crystal & space group & theory & remark & result \\
\hline
tetragonal ScP$_2$O$_6$F & I$\bar{4}$2d & PBEsol & without LO-TO splitting & highest zone-center phonon frequency 1304 cm⁻¹ \\
MgP2H2F10 & P-1 & r2SCAN & - & formation energy -2.54 eV per atom \\
orthorhombic Cs$_2$SnO$_2$ & P2$_1$2$_1$2$_1$ & r2SCAN+rVV10 & - & calculated Kane energy of the transition across the least direct gap 0.95 eV \\
P5S & Imm2 & r2SCAN & - & density 2.10 g/cm³; cohesive energy 3.33 eV/atom \\